Calculated properties

| compound | case | functional | remark | result |
|---|---|---|---|---|
| self-trapped holes (a peroxide at charge +2) in amorphous In-Ga-Zn oxide (In:Ga:Zn = 4:2:3) | on atoms within a few Å of an O site at the top of the valence band, originally bonded to Zn at 1.93 Å, Zn at 2.02 Å, In at 2.06 Å, Fermi level at the conduction band minimum, against the perfect film | HISS | a learned potential made the glass; not checked against measurements, and a related check on crystals missed; a single hole may be bound too weakly; one site in one model | charged-state formation energy (q = +1) 2.15 eV |
| NH2NH on the (110) surface of molybdenum precovered with 10.7 fluorine atoms per nm² | supercell area of 1.12 nm² | optB88-vdW//rev-vdW-DF2 | the same calculation in rev-vdW-DF2 missed its lab check on clean surfaces; the layer has a lower arrangement that the search missed | ΔE_f [NH3(g)/H2(g) reference] -0.39 eV; weakening of adsorption relative to the clean surface (positive if weaker) 0.01 eV |
| CH2C(C)C(C)CH2 on the (0001) surface of ruthenium precovered with 11.8 oxygen atoms per nm² | supercell area of 1.02 nm² | optB88-vdW//rev-vdW-DF2 | the same calculation in rev-vdW-DF2 missed its lab check on clean surfaces | ΔE_f [CH4(g)/H2(g) reference] 7.76 eV; weakening of adsorption relative to the clean surface (positive if weaker) 2.26 eV |
| CNH2 on β-Mo2N(001) with both Mo and N atoms in the terminating layer | - | r2SCAN+rVV10//rev-vdW-DF2 | the same calculation in rev-vdW-DF2 missed its lab check | formation energy relative to CH4(g), NH3(g) and H2(g) 0.57 eV |
| adsorbed CH3NCCH on Al/Co-terminated CoAl(110) | - | RPBE//rev-vdW-DF2 | the same calculation in rev-vdW-DF2 missed its lab check | formation energy relative to CH4(g), NH3(g) and H2(g) 4.70 eV |
| RhCl(CO) adsorbed on Rh(211) precovered with 5.6 CO per nm² | 1.07 nm² cell | optB88-vdW//rev-vdW-DF2 | the same calculation in rev-vdW-DF2 missed its lab check on clean surfaces; an adsorbed state may be short-lived | formation energy E_f with respect to solid rhodium and gaseous CH4, H2O, HCl and H2 0.24 eV; weakening of adsorption relative to the clean surface (positive if weaker) 0.76 eV |
| star-C4 adsorbed on Ir(211) | star-C4: three bare carbon atoms around a fourth | RPBE//rev-vdW-DF2 | the same calculation in rev-vdW-DF2 missed its lab check; the surface itself rearranges | ΔE_f [CH4(g)/H2(g) reference] 7.83 eV |
| nitrogen-on-oxygen substitutional defect in InGaZnO4 (amorphous, 270 K/ps cooling) | mean across 4 sites, defect anion's nearest neighbours 2 In and 1 Ga, Fermi level at E_c, referred to ½N2 and ½O2 | HSE | a learned potential made the glass; not checked against measurements, and a related check on crystals missed; a single hole may be bound too weakly | charged-state formation energy (q = 0) 4.67 eV |
| interstitial O in amorphous In-Ga-Zn oxide (In:Ga:Zn = 2:1:3) | at a site where it rests at charge 0 as a peroxide ion, with O bonded to Zn at 2.14 Å, In at 2.27 Å, In at 2.34 Å, and O bonded to Zn at 2.06 Å, Zn at 2.07 Å, Ga at 2.23 Å, Fermi level at the conduction band minimum, against ½O2 | HSE06 (relaxed in HSE06) | a learned potential made the glass; not checked against measurements, and a related check on crystals missed; one site in one model; includes a lasting rearrangement of the glass | charged-state formation energy (q = -2) -0.36 eV |
| WCp adsorbed on W(110) | - | rev-vdW-DF2 | this method missed its lab check | formation energy relative to W(s), CH4(g) and H2(g) 4.87 eV |
| interstitial hydrogen near the interface between amorphous HfO2 and the underlying amorphous InGaZn4O7 | d = 6.4 Å from interface 2 into a-InGaZn4O7, bonding: 1 O (q = +1), 1 Ga (q = -1), E_F = VBM of a-InGaZn4O7, reference: molecular H2 | HSE | one site in one model; not checked against measurements | ΔH_f (q = +1) -2.89 eV; ΔH_f (q = 0) 2.63 eV; ΔH_f (q = -1) 4.25 eV |
| interstitial Cl in amorphous In2O3 | mean over sites, Fermi level at the conduction band minimum, against ½Cl2 | HSE06 (relaxed in HSE06) | a learned potential made the glass; not checked against measurements | charged-state formation energy (q = -1) -0.22 eV |
| CHOH adsorbed on Al-terminated γ-TiAl(110) | - | r2SCAN+rVV10//rev-vdW-DF2 | the same calculation in rev-vdW-DF2 missed its lab check; some starts fell apart, so it may be short-lived; the slab's lower magnetic state isn't used | formation energy relative to CH4(g), H2O(g) and H2(g) 1.65 eV |
| atomic C adsorbed on Si-terminated MnP-type RhSi(011) (axes b < a < c) | - | RPBE//rev-vdW-DF2 | the same calculation in rev-vdW-DF2 missed its lab check | ΔE_f [CH4(g)/H2(g) reference] 3.13 eV |
| Mo(cyclo[CCHCHCHCHCH]) adsorbed on Si-terminated tetragonal MoSi2(112) | - | optB88-vdW//rev-vdW-DF2 | the same calculation in rev-vdW-DF2 missed its lab check | formation energy relative to Mo(s), CH4(g) and H2(g) 4.90 eV |
| an O vacancy near the interface of amorphous HfO2 on amorphous InGaZnO4 | 0.7 Å into the amorphous HfO2 from interface 2, at a site bonded to 2 Hf + 1 Zn, Fermi level at the VBM of amorphous InGaZnO4, against O2 molecules | HSE | one site in one model; not checked against measurements | ΔH_f (q = 0) 4.79 eV |
| an interstitial N2 molecule in amorphous Ga-Zn oxide (Ga:Zn = 5:1) | at a site beside a void where it rests at charge 0 as an N2 molecule, with N bonded to no metal, and N bonded to no metal, Fermi level at the conduction band minimum, against N2 gas | r²SCAN | a learned potential made the glass; not checked against measurements; without dispersion; one site in one model | charged-state formation energy (q = 0) 1.12 eV |
| adsorbed Al(CH2CHCH2) on Al/Ni-terminated NiAl(110) | - | r2SCAN+rVV10//rev-vdW-DF2 | the same calculation in rev-vdW-DF2 missed its lab check | formation energy relative to Al(s), CH4(g) and H2(g) 2.55 eV |
| SiCl2SiCl3 adsorbed on Si-terminated CoSi2(111) precovered with 2.0 Co(Cp) per nm² | supercell area of 1.49 nm² | RPBE//rev-vdW-DF2 | the same calculation in rev-vdW-DF2 missed its lab check on clean surfaces | formation energy relative to HCl(g), SiH4(g) and H2(g) -2.93 eV |
| PH2 on the Ru/Si-terminated CsCl-type RuSi(110) surface | - | r2SCAN+rVV10//rev-vdW-DF2 | the same calculation in rev-vdW-DF2 missed its lab check | ΔE_f [PH3(g)/H2(g) reference] -1.50 eV |
| CH2CH on Ni-terminated δ-Ni2Si(100), indexed with b < a < c | - | optB88-vdW//rev-vdW-DF2 | the same calculation in rev-vdW-DF2 missed its lab check | ΔE_f [CH4(g)/H2(g) reference] 1.77 eV |
| F on O's site in amorphous In-Ga-Zn oxide (In:Ga:Zn = 1:1:2) | at an O site originally bonded to Ga at 1.90 Å, Zn at 2.08 Å, In at 2.09 Å, Zn at 2.25 Å, Fermi level at the conduction band minimum, against ½F2 and ½O2 | HSE | a learned potential made the glass; not checked against measurements; one site in one model; the ion has left its site, so it's more like an interstitial near a neutral vacancy; includes a lasting rearrangement of the glass | charged-state formation energy (q = -1) -0.04 eV |
| molecule of O2 occupying an interstice in an amorphous oxide of In and Ga in the atomic ratio 1:1 | next to a void, where at charge 0 it settles as triplet-state O2, both O atoms lacking metal bonds, Fermi level at the bottom of the conduction band, O2 gas as the reference state | HSE | a learned potential made the glass; not checked against measurements, and a related check on crystals missed; without dispersion; one site in one model; includes a lasting rearrangement of the glass | charged-state formation energy (q = -2) -0.56 eV |
| O_i in a-In-Zn-O (In:Zn = 1:1) | at a site where it rests at charge 0 as a peroxide ion, with O bonded to Zn at 1.97 Å, In at 2.33 Å, In at 2.40 Å, and O bonded to In at 2.17 Å, Zn at 2.35 Å, In at 2.38 Å, Fermi level at the conduction band minimum, against ½O2 | r²SCAN | a learned potential made the glass; not checked against measurements, and a related check on crystals missed; a single hole may be bound too weakly; one site in one model | charged-state formation energy (q = -1) 0.39 eV |